formula, case, functional, remark, Ru-C distance in the transition state (breaking bond) [Å], magnitude of the transition state's imaginary frequency (rigid slab) [cm-1], net Bader charge on the adsorbate in the transition state [e], zero-point correction to the forward barrier [eV]
reaction Ru(cyclo[C(CHCH3)CHCHCHCH])(dmpd)* → Ru(dmpd)* + cyclo[C(CHCH3)CHCHCHCH]* on Ru(0001), "dmpd: 2,4-dimethylpentadienyl", rev-vdW-DF2, "the barrier may be far too high, as the path may not begin at the reactant's lowest pose", 2.64, 22, -0.46, 0.08
the reaction Ru(acac)(CO)2* → Ru(acac)(CO)* + CO* on Ru/Si-terminated CsCl-type RuSi(110), acac: acetylacetonate, rev-vdW-DF2, -, 2.72, 61, -0.72, -0.01